Within r²SCAN+rVV10, Y3La5Se8 in R-3m, No. 166 is found to have a mean net atomic charge of La from Bader analysis of 1.48 e, a mean net atomic charge of Y from Bader analysis of 1.75 e and a mean net atomic charge of Se from Bader analysis of -1.58 e.
Within r2SCAN meta-GGA, VFe2Te4 in C2/m, No. 12 (remark: metallic, and in good metals electrons carry most of the heat) is found to have a Pugh's ratio B/G of 1.86, a speed of longitudinal sound waves of 2.51 km s⁻¹, a transverse acoustic velocity of 1.40 km s⁻¹, an average elastic wave velocity v_m of 1.56 km s⁻¹, a Debye temperature of 157 K and a minimum phonon thermal conductivity of 0.34 W/m·K.
Pt4Ni2TaSc in Pmm2, No. 25 was studied in r2SCAN meta-GGA, where its modulus of rigidity equals 81.9 GPa, its Young's modulus equals 218 GPa, its negative ratio of transverse to axial strain equals 0.33, its density ρ equals 15.9 g/cm³, its inverse volume compressibility equals 218 GPa and its universal elastic anisotropy index equals 0.22.
Fe3Mn in P-6m2, No. 187 was studied in r2SCAN meta-GGA, where its average QTAIM atomic volume of Mn equals 12.6 Å3 and its average QTAIM atomic volume of Fe equals 13.0 Å3.
Ga5Zn2 in R-3m, No. 166 was studied in r2SCAN meta-GGA, where its V/N equals 18.0 Å³ per atom.
Zr4N in Pm-3m, No. 221 was studied in r2SCAN meta-GGA, where its bulk elastic modulus equals 137 GPa.
PaYCs2Se4 in P2/m, No. 10 was studied in r²SCAN+rVV10, where its Cs 5p orbital occupancy per atom equals 6.0, its DOS-weighted average of E − E_F over occupied Cs 5p states equals -10.45 eV, its Y 4d orbital occupancy per atom equals 1.8, its Pa 6d orbital occupancy per atom equals 2.4, its Pa 5f orbital occupancy per atom equals 1.9 and its DOS-weighted average of E − E_F over occupied Pa 5f states equals -0.88 eV.
Within r²SCAN+rVV10, C14H16Cl2N4O4 in C2/c, No. 15 is found to have an electron effective mass along [010] of 2.8 m_e and an effective mass of electrons along the crystallographic a axis of 9.8 m_e.
Fe3VTa2 in P63/mmc, No. 194 was studied in r2SCAN meta-GGA, where its N(E_F) with SOC equals 0.59 per eV per atom and its cohesive energy including spin-orbit coupling equals 5.72 eV/atom.
CuAg2F4 in Cmmm, No. 65 was studied in r²SCAN+U, where its Cu local moment equals 0.80 μB.
Within r2SCAN meta-GGA, Pd5Ag4Zn in P4/mmm is found to have a g(E_F) of 0.33 per eV per atom.
Within r2SCAN meta-GGA, PtEuGe in P213, No. 198 is found to have a volume scaling exponent of the magnetic moment of 0.07 and an inverse volume compressibility of 83.7 GPa.
Within r2SCAN meta-GGA, AlNi2P in P21/c, No. 14 is found to have a Fermi-level DOS projected onto Ni 3d orbitals (per eV per Ni atom) of 0.31, a Fermi-level DOS projected onto Al 3p orbitals (per eV per Al atom) of 0.13 and a Fermi-level DOS projected onto P 3p orbitals (per eV per P atom) of 0.23.
Within r2SCAN meta-GGA, MoW2V5 in I4/mmm, No. 139 is found to have a volume scaling exponent of the magnetic moment of 24.6 and an inverse volume compressibility of 215 GPa.
Within r²SCAN+rVV10, PtGeS3 in C2/m, No. 12 is found to have an electric field gradient (EFG) V_zz at germanium nuclei of -2.57 ×10²¹ V/m², a Ge quadrupolar asymmetry parameter η_Q of 0.32, a Ge quadrupolar coupling constant C_Q (absolute value) of 12.2 MHz and a highest Ge NQR frequency of 2.02 MHz.
Mg3Cs2GeAs4 in C222, No. 21 was studied in r²SCAN + SOC, where its r²SCAN bandgap including SOC equals 1.03 eV.